Computed values

- AgIr₂Cu₂₁ in P2/m, No. 10: PET-MAD-S 1.6 (machine-learned potential) G_VRH 56.90 GPa, Hill-averaged Young's modulus 151.1 GPa, highest Gamma-point phonon wavenumber of the calculated cell 243.9 cm^-1, mixing energy relative to AgCu₇ and IrCu₇ in the Pmmm structure -0.012 meV atom⁻¹, Poisson's ratio (Voigt–Reuss–Hill average) 0.328, longitudinal sound velocity v_l (polycrystalline) 4.600 km/s
- BaV2F12 in P1: PET-MAD-S 1.6+D3(BJ) (machine-learned potential) G_VRH 5.71 GPa, Hill-averaged Young's modulus 15.41 GPa, Poisson's ratio (Voigt–Reuss–Hill average) 0.350
- VCr₂Mn in F4̄3m, No. 216: SevenNet-l3i5 (machine-learned potential) G_VRH 60.04 GPa, Hill-averaged Young's modulus 167.4 GPa, single-crystal elastic constant C11 309.5 GPa, single-crystal elastic constant C12 239.2 GPa, single-crystal elastic constant C44 85.92 GPa, Poisson's ratio (Voigt–Reuss–Hill average) 0.394
- Pd₆Cu₂Ge in P6̄2m, No. 189: MACE-MPA-0 (machine-learned potential) G_VRH 40.38 GPa, Hill-averaged Young's modulus 110.8 GPa, single-crystal elastic constant C11 197.8 GPa, single-crystal elastic constant C12 133.1 GPa, single-crystal elastic constant C13 115.7 GPa, single-crystal elastic constant C33 176.0 GPa
- Ba₃Ca₃As₂P₄ in P6̄2m, No. 189: PET-OMat-S+D3(BJ) (machine-learned potential) G_VRH 23.34 GPa, Hill-averaged Young's modulus 59.70 GPa, single-crystal elastic constant C11 68.13 GPa, single-crystal elastic constant C12 29.54 GPa, single-crystal elastic constant C13 32.81 GPa, single-crystal elastic constant C33 79.60 GPa
- Nb₅Mo₄ in P3̄m1, No. 164: PET-MAD-S 1.6 (machine-learned potential) G_VRH 55.99 GPa, Hill-averaged Young's modulus 148.8 GPa, Poisson's ratio (Voigt–Reuss–Hill average) 0.329, longitudinal sound velocity v_l (polycrystalline) 4.894 km/s, shear sound speed (polycrystalline) 2.470 km/s, Debye characteristic temperature from elastic data 320.3 K
- Pd₅CuGa₆ in Cmmm, No. 65: PET-OMat-S (machine-learned potential) G_VRH 17.55 GPa, Hill-averaged Young's modulus 50.24 GPa, Poisson's ratio (Voigt–Reuss–Hill average) 0.431, longitudinal sound velocity v_l (polycrystalline) 3.938 km/s, shear sound speed (polycrystalline) 1.368 km/s, Debye characteristic temperature from elastic data 187.9 K
- Sc₂HfZrRh₁₂ in I4/mmm, No. 139: PET-OMat-S (machine-learned potential) G_VRH 94.41 GPa, Hill-averaged Young's modulus 245.3 GPa, highest Gamma-point phonon wavenumber of the calculated cell 238.3 cm^-1, mixing energy relative to ScZrRh₆ and ScHfRh₆ in the P4/mmm structure -0.004 meV atom⁻¹, Poisson's ratio (Voigt–Reuss–Hill average) 0.299, longitudinal sound velocity v_l (polycrystalline) 5.505 km/s
- Zr3TiTa6Si8 in P1: MACE-MPA-0 (machine-learned potential) G_VRH 107.5 GPa, Hill-averaged Young's modulus 271.6 GPa, highest Gamma-point phonon wavenumber of the calculated cell 458.6 cm^-1, mixing energy relative to Ti₂Ta₃Si₄ and Zr₂Ta₃Si₄ in the P21/c structure 2.707 meV atom⁻¹, Poisson's ratio (Voigt–Reuss–Hill average) 0.264, longitudinal sound velocity v_l (polycrystalline) 6.074 km/s
- Ba₆Se₅ in C2/m, No. 12: PET-OMAD-S (machine-learned potential) G_VRH 17.71 GPa, Hill-averaged Young's modulus 44.34 GPa, highest Gamma-point phonon wavenumber of the calculated cell 127.5 cm^-1, Poisson's ratio (Voigt–Reuss–Hill average) 0.251, longitudinal sound velocity v_l (polycrystalline) 3.315 km/s, shear sound speed (polycrystalline) 1.910 km/s
- B₁₀N₈AsP in C222, No. 21: PET-OMat-S (machine-learned potential) G_VRH 225.8 GPa, Hill-averaged Young's modulus 535.8 GPa, highest Gamma-point phonon wavenumber of the calculated cell 1115 cm^-1, mixing energy relative to B₅N₄P and B₅N₄As in the I4̄m2 structure 0.687 meV atom⁻¹, Poisson's ratio (Voigt–Reuss–Hill average) 0.186, empirical Vickers hardness estimate 34.10 GPa
- Ag₂CdGeTe₄ in I4̄, No. 82: PET-OMat-S (machine-learned potential) G_VRH 13.28 GPa, Hill-averaged Young's modulus 35.64 GPa, single-crystal elastic constant C11 49.04 GPa, single-crystal elastic constant C12 32.76 GPa, single-crystal elastic constant C13 32.18 GPa, single-crystal elastic constant C33 46.65 GPa
- rock salt germanium monoselenide in Fm3̄m, No. 225: rev-vdW-DF2 G_VRH 45.71 GPa, Hill-averaged Young's modulus 110.1 GPa, single-crystal elastic constant C11 172.7 GPa, single-crystal elastic constant C12 6.94 GPa, single-crystal elastic constant C44 29.98 GPa, Poisson's ratio (Voigt–Reuss–Hill average) 0.205
- InCl3 in C2/m: vdW-DF-C09 G_VRH 9.91 GPa, Hill-averaged Young's modulus 25.35 GPa, Poisson's ratio (Voigt–Reuss–Hill average) 0.279
- SrZn₂InGa in I4mm, No. 107: PET-OMat-S (machine-learned potential) G_VRH 19.30 GPa, Hill-averaged Young's modulus 50.74 GPa, single-crystal elastic constant C11 84.20 GPa, single-crystal elastic constant C12 13.49 GPa, single-crystal elastic constant C13 37.27 GPa, single-crystal elastic constant C33 66.68 GPa
- ordered In₀.₅Al₀.₅Bi in I4̄2d, No. 122: GGA-PBEsol G_VRH 18.06 GPa, Hill-averaged Young's modulus 46.97 GPa, single-crystal elastic constant C11 55.44 GPa, single-crystal elastic constant C12 30.94 GPa, single-crystal elastic constant C13 31.26 GPa, single-crystal elastic constant C33 55.54 GPa
- ordered WSi₀.₅Ge₁.₅ in Amm2, No. 38: PET-OMAD-S (machine-learned potential) G_VRH 91.87 GPa, Hill-averaged Young's modulus 237.0 GPa, highest Gamma-point phonon wavenumber of the calculated cell 321.1 cm^-1, Poisson's ratio (Voigt–Reuss–Hill average) 0.290, longitudinal sound velocity v_l (polycrystalline) 5.193 km/s, shear sound speed (polycrystalline) 2.825 km/s
- ZrSnS₄ in P2₁/m, No. 11: MACE-MPA-0+D3(BJ) (machine-learned potential) G_VRH 23.92 GPa, Hill-averaged Young's modulus 60.88 GPa, Poisson's ratio (Voigt–Reuss–Hill average) 0.273
- Pd₂In₃Pb in Fmm2, No. 42: MACE-MPA-0 (machine-learned potential) G_VRH 21.63 GPa, Hill-averaged Young's modulus 58.43 GPa, highest Gamma-point phonon wavenumber of the calculated cell 163.4 cm^-1, mixing energy relative to PdIn₂ and PdPb₂ in the I4/mcm structure 10.47 meV atom⁻¹, Poisson's ratio (Voigt–Reuss–Hill average) 0.351, longitudinal sound velocity v_l (polycrystalline) 3.117 km/s
- Ti₇C₂N₅ in R3̄m, No. 166: PET-OMat-S (machine-learned potential) G_VRH 168.5 GPa, Hill-averaged Young's modulus 415.6 GPa, single-crystal elastic constant C11 482.2 GPa, single-crystal elastic constant C12 145.0 GPa, single-crystal elastic constant C13 154.3 GPa, single-crystal elastic constant C33 465.1 GPa
- Mg2AgInS4 in Cm: PET-MAD-S 1.6 (machine-learned potential) G_VRH 16.27 GPa, Hill-averaged Young's modulus 44.29 GPa, Poisson's ratio (Voigt–Reuss–Hill average) 0.361, longitudinal sound velocity v_l (polycrystalline) 4.616 km/s, shear sound speed (polycrystalline) 2.150 km/s, Debye characteristic temperature from elastic data 251.4 K
- RuPdGaAl in F4̄3m, No. 216: MACE-MPA-0 (machine-learned potential) G_VRH 69.67 GPa, Hill-averaged Young's modulus 186.5 GPa, single-crystal elastic constant C11 260.7 GPa, single-crystal elastic constant C12 158.6 GPa, single-crystal elastic constant C44 85.78 GPa, Poisson's ratio (Voigt–Reuss–Hill average) 0.339
- TaAg₃Pt₅ in Imm2, No. 44: EAM (force field) G_VRH 42.33 GPa, Hill-averaged Young's modulus 118.9 GPa, highest Gamma-point phonon wavenumber of the calculated cell 190.8 cm^-1, Poisson's ratio (Voigt–Reuss–Hill average) 0.404, longitudinal sound velocity v_l (polycrystalline) 3.861 km/s, shear sound speed (polycrystalline) 1.551 km/s
- CsPdO₆I in P312, No. 149: MACE-MPA-0 (machine-learned potential) G_VRH 13.39 GPa, Hill-averaged Young's modulus 35.50 GPa, single-crystal elastic constant C11 92.83 GPa, single-crystal elastic constant C12 43.02 GPa, single-crystal elastic constant C13 9.93 GPa, single-crystal elastic constant C33 38.47 GPa
- MgYCoCu₃ in R3m, No. 160: SevenNet-l3i5 (machine-learned potential) G_VRH 41.59 GPa, Hill-averaged Young's modulus 111.1 GPa, highest Gamma-point phonon wavenumber of the calculated cell 282.4 cm^-1, mixing energy relative to MgYCu₄ and MgYCo₄ in the F4̄3m structure 18.33 meV atom⁻¹, Poisson's ratio (Voigt–Reuss–Hill average) 0.335, longitudinal sound velocity v_l (polycrystalline) 5.054 km/s
- FeNi₅W₂ in I4/mmm, No. 139: MACE-MPA-0 (machine-learned potential) G_VRH 90.53 GPa, Hill-averaged Young's modulus 240.3 GPa, highest Gamma-point phonon wavenumber of the calculated cell 258.6 cm^-1, Poisson's ratio (Voigt–Reuss–Hill average) 0.327, longitudinal sound velocity v_l (polycrystalline) 5.315 km/s, shear sound speed (polycrystalline) 2.695 km/s
- LaInZnTe₃ in P2₁/m, No. 11: PET-MAD-S 1.6 (machine-learned potential) G_VRH 11.82 GPa, Hill-averaged Young's modulus 29.38 GPa, Poisson's ratio (Voigt–Reuss–Hill average) 0.242, longitudinal sound velocity v_l (polycrystalline) 2.535 km/s, shear sound speed (polycrystalline) 1.478 km/s, Debye characteristic temperature from elastic data 148.0 K
- Cs₆AgAuO₂ in P6̄m2, No. 187: GGA-PBEsol G_VRH 3.57 GPa, Hill-averaged Young's modulus 9.51 GPa, highest Gamma-point phonon wavenumber of the calculated cell 321.2 cm^-1, mixing energy relative to Cs₃AuO and Cs₃AgO in the P63/mmc structure 1.212 meV atom⁻¹, Poisson's ratio (Voigt–Reuss–Hill average) 0.331
- HfNbInC in P-3m1: SevenNet-0 (machine-learned potential) G_VRH 43.65 GPa, Hill-averaged Young's modulus 118.1 GPa, single-crystal elastic constant C11 200.2 GPa, single-crystal elastic constant C12 98.99 GPa, single-crystal elastic constant C13 102.5 GPa, single-crystal elastic constant C33 193.8 GPa
- AlGaP₂Te₄Se₄ in P1, No. 1: r²SCAN G_VRH 11.89 GPa, Hill-averaged Young's modulus 29.36 GPa, mixing energy relative to AlPTe₂Se₂ and GaPTe₂Se₂ in the P1 structure -0.006 meV atom⁻¹, Poisson's ratio (Voigt–Reuss–Hill average) 0.234, longitudinal sound velocity v_l (polycrystalline) 2.773 km/s, shear sound speed (polycrystalline) 1.633 km/s
- Pd2Ni3 in Pm: EAM (force field) G_VRH 43.87 GPa, Hill-averaged Young's modulus 120.2 GPa, highest Gamma-point phonon wavenumber of the calculated cell 272.1 cm^-1, Poisson's ratio (Voigt–Reuss–Hill average) 0.370, longitudinal sound velocity v_l (polycrystalline) 4.574 km/s, shear sound speed (polycrystalline) 2.079 km/s
- Sr₂Au₂Al in Fdd2, No. 43: SevenNet-0 (machine-learned potential) G_VRH 13.99 GPa, Hill-averaged Young's modulus 37.45 GPa, Poisson's ratio (Voigt–Reuss–Hill average) 0.339, longitudinal sound velocity v_l (polycrystalline) 2.799 km/s, shear sound speed (polycrystalline) 1.382 km/s, Debye characteristic temperature from elastic data 153.9 K